Calculated properties

SiO2(101) surface (α-cristobalite) bearing 4.9 OH/nm² as single silanols, reaction W(CO)6 → W(CO)5* + CO (neutral ligand's displacement), 1.63 nm² simulation cell by HSE06-D3(BJ)//r2SCAN+rVV10 (remark: not checked against measurements) -> activation energy with respect to the adsorbed reactant 1.54 eV, TS energy vs. separated reactants 0.91 eV, barrier for the back reaction of the adsorbed products 0.77 eV, overall energy barrier including desorption (largest rise from any state to a later one) 1.54 eV
bare TiN(100), reaction pyrrole → NC4H4* + H* (by N-H scission, with the H going to the surface's N), 1.16 nm² cell by RPBE//r2SCAN+rVV10 (remark: r2SCAN+rVV10 missed its lab check on barriers) -> energy barrier with respect to the adsorbed state 0.69 eV, apparent activation energy relative to the separated reactants 0.94 eV